Computed values

r2SCAN gives amorphous Ti-Al-Ta-O (cation ratio Ti:Al:Ta = 63:28:9) (remark: a learned potential made the glass) a static dielectric constant of 22.2.

r2SCAN with HSE06's shift predicts that amorphous Hf-Si-Al-Zr-O (cation ratio Hf:Si:Al:Zr = 55:16:15:14) (remark: a learned potential made the glass) has a computed Tauc gap of 5.52 eV and a refractive index at 633 nm of 1.986.

r2SCAN with HSE06's shift predicts that amorphous gallium-antimony-selenium-sulfur (29 at.% Ga, 18 at.% Sb, 29 at.% Se and 24 at.% S) (remark: a learned potential made the glass; this method failed a lab check: Tauc gap, between like materials) has a computed Tauc gap of 1.27 eV.

r2SCAN gives amorphous Sn-Si-Ga-Zn-O (cation ratio Sn:Si:Ga:Zn = 57:30:8:5) (remark: a learned potential made the glass) a static dielectric constant of 10.4.

r2SCAN+rVV10 predicts that amorphous Al-Zr-La-O (cation ratio Al:Zr:La = 48:35:17) (remark: a learned potential made the glass) has a density of 4.715 g/cm³, a Young's modulus of 135 GPa, a mean coordination of the cations of 5.68, a mean bond length of 2.086 Å and a formation energy of -3.49 eV/atom.

r2SCAN+rVV10 gives amorphous Si<sub>0.419</sub>C<sub>0.581</sub>:H (26 at.% H, mass density 1.889 g cm⁻³) (remark: a learned potential made the glass) a Young's modulus of 114 GPa, a mean bond length of 1.882 Å, a formation energy of 0.128 eV/atom and a pressure of -4.0 GPa.

r2SCAN with HSE06's shift gives amorphous Ge44Sb20Se36 (remark: a learned potential made the glass; this method failed a lab check: Tauc gap, between like materials) a computed Tauc gap of 0.633 eV.

r2SCAN+rVV10 gives amorphous (La<sub>0.86</sub>Al<sub>0.14</sub>)<sub>2</sub>O<sub>3</sub> (remark: a learned potential made the glass) a density of 5.904 g/cm³, a Young's modulus of 80.4 GPa, a mean coordination of the cations of 6.13, a mean bond length of 2.396 Å and a formation energy of -3.61 eV/atom.

r2SCAN with HSE06's shift predicts that amorphous Y-doped ZrO<sub>2</sub> (11 cation % Y) (remark: a learned potential made the glass) has a computed Tauc gap of 5.04 eV and a refractive index at 633 nm of 2.191.

r2SCAN+rVV10 gives amorphous germanium-tellurium-sulfur (19 at.% Ge, 74 at.% Te and 7 at.% S) (remark: a learned potential made the glass) a density of 5.242 g/cm³, a Young's modulus of 17.8 GPa, a mean coordination of 2.47, a mean bond length of 2.661 Å and a formation energy of 0.0532 eV/atom.

r2SCAN gives amorphous La40Nb36Si17Te7 oxide (remark: a learned potential made the glass) a static dielectric constant of 19.4.

r2SCAN predicts that amorphous Si73Mg27 oxynitride with 55% N (remark: a learned potential made the glass) has a static dielectric constant of 8.32.

r2SCAN predicts that amorphous SiB<sub>0.065</sub>N<sub>0.234</sub> (mass density 2.387 g cm⁻³) (remark: a learned potential made the glass) has a static dielectric constant of 15.5.

r2SCAN with HSE06's shift predicts that amorphous Al72Hf28 oxide (remark: a learned potential made the glass) has a computed Tauc gap of 5.77 eV and a refractive index at 633 nm of 1.823.

r2SCAN+rVV10 gives amorphous Hf70Y30 oxide (remark: a learned potential made the glass) a density of 8.216 g/cm³, a Young's modulus of 140 GPa, a mean coordination of the cations of 6.39, a mean bond length of 2.167 Å and a formation energy of -3.79 eV/atom.

r2SCAN+rVV10 predicts that amorphous Ga-Zn-O (cation ratio Ga:Zn = 65:35) (remark: a learned potential made the glass) has a density of 5.271 g/cm³, a Young's modulus of 101 GPa, a mean coordination of the cations of 4.32, a mean bond length of 1.909 Å and a formation energy of -1.87 eV/atom.